Crystal & Space group & System & Functional & Result & measured \\
\hline
orthorhombic Sr2CdSe3 & Immm, no. 71 & - & r²SCAN & density ρ 5.141 g/cm^3; average distance from each atom to its closest neighbor 2.963 angstrom; a 4.291 angstrom; cell length b 6.176 angstrom; unit-cell parameter c 12.79 angstrom; average Se-site bond length (6 nearest neighbors) 3.048 angstrom & - \\
GaSe & P63/mmc & started as NiAs type & r2SCAN+D3(BJ) & density ρ 6.058 g/cm^3; average distance from each atom to its closest neighbor 2.736 angstrom; a 3.754 angstrom; unit-cell parameter c 6.679 angstrom; shortest interatomic distance involving Ga 2.736 angstrom & GaSe (hexagonal, P63/mmc): density = 5.03 g/cm³ \\
tetragonal Ba4Bi2O & I4mm, no. 107 & - & r²SCAN & density ρ 6.159 g/cm^3; average distance from each atom to its closest neighbor 3.054 angstrom; a 5.292 angstrom; unit-cell parameter c 18.94 angstrom; average distance from the Ba site to its first coordination shell 3.557 angstrom & - \\
monoclinic Sb2SO6 & C2/c, no. 15 & - & r²SCAN & density ρ 4.810 g/cm^3; average distance from each atom to its closest neighbor 1.703 angstrom; a 13.25 angstrom & Sb2SO6 (phase not stated): density = 4.89 g/cm³ (listed as specific gravity) \\
tetragonal Ta8Hg & I4/mmm, no. 139 & - & r²SCAN & density ρ 16.68 g/cm^3; average distance from each atom to its closest neighbor 2.843 angstrom; a 9.745 angstrom; unit-cell parameter c 3.455 angstrom; average Hg-site bond length (14 nearest neighbors) 3.086 angstrom & - \\
cubic MgZrIrIn & F-43m, no. 216 & (001) biaxial strain, ε = +3% & r²SCAN & density ρ 9.580 g/cm^3; average distance from each atom to its closest neighbor 2.879 angstrom; minimum distance from Ir to its nearest neighbors 2.879 angstrom; d_max from Ir to its first coordination shell 2.879 angstrom; strain component in the direction normal to (001) -3.833 % & - \\
trigonal BaSr2Bi2 & P-3m1, no. 164 & - & PBEsol & density ρ 5.905 g/cm^3; average distance from each atom to its closest neighbor 3.437 angstrom; a 5.712 angstrom; unit-cell parameter c 7.270 angstrom; average Bi-site bond length (8 nearest neighbors) 3.547 angstrom & - \\
Sc2GeS4 & R-3m & - & r2SCAN+D3(BJ) & density ρ 3.051 g/cm^3; average distance from each atom to its closest neighbor 2.432 angstrom; a 3.558 angstrom; unit-cell parameter c 43.32 angstrom; average S-site bond length (3 nearest neighbors) 2.434 angstrom & - \\
α-molybdenum monoboride & - & - & r²SCAN & density ρ 8.613 g/cm^3; average distance from each atom to its closest neighbor 2.089 angstrom; a 3.115 angstrom; unit-cell parameter c 16.97 angstrom; average Mo-site bond length (7 nearest neighbors) 2.346 angstrom & density = 8.8 g/cm³ (α), a = 3.103, c = 16.95 Å (B_g (MoB type)) \\
tetragonal CsNaLiF3 & I4mm, no. 107 & - & r²SCAN & density ρ 3.971 g/cm^3; average distance from each atom to its closest neighbor 2.188 angstrom; average distance between Na and its 5 nearest neighbours 2.210 angstrom; average distance between Li and its 5 nearest neighbours 2.080 angstrom & - \\
hexagonal KH (potassium hydride) & P6_3/mmc, no. 194 & - & r²SCAN & density ρ 1.487 g/cm^3; average distance from each atom to its closest neighbor 2.822 angstrom; a 3.891 angstrom; unit-cell parameter c 6.832 angstrom; average K-site bond length (6 nearest neighbors) 2.822 angstrom & KH (Fm-3m): density = 1.43 g/cm³ (298 K) \\
YScCuIn & F-43m & - & r²SCAN & density ρ 5.884 g/cm^3; average distance from each atom to its closest neighbor 3.059 angstrom; a 7.064 angstrom; average Cu-site bond length (8 nearest neighbors) 3.059 angstrom & - \\
orthorhombic Sr2Nb2S7 & Cmc2_1, no. 36 & - & PBEsol & density ρ 3.881 g/cm^3; average distance from each atom to its closest neighbor 2.451 angstrom; a 4.828 angstrom; cell length b 30.81 angstrom; unit-cell parameter c 6.735 angstrom; average distance from the S site to its first coordination shell 2.422 angstrom & - \\
hexagonal SnCN2 & P6_3/mmc, no. 194 & - & r²SCAN & density ρ 4.013 g/cm^3; average distance from each atom to its closest neighbor 1.570 angstrom; a 3.891 angstrom; unit-cell parameter c 10.02 angstrom; average Sn-site bond length (6 nearest neighbors) 2.581 angstrom & - \\
cubic V3Se & Pm-3n, no. 223 & - & PBEsol & density ρ 7.578 g/cm^3; average distance from each atom to its closest neighbor 2.402 angstrom; a 4.666 angstrom; average V-site bond length (14 nearest neighbors) 2.711 angstrom & - \\
rhombohedral LiInSe2 (lithium indium diselenide) & R-3m, no. 166 & - & r²SCAN & density ρ 5.378 g/cm^3; average distance from each atom to its closest neighbor 2.774 angstrom; a 3.924 angstrom; unit-cell parameter c 19.44 angstrom; average Se-site bond length (6 nearest neighbors) 2.785 angstrom & LiInSe2 (orthorhombic, Pna21): density = 4.47 g/cm³ \\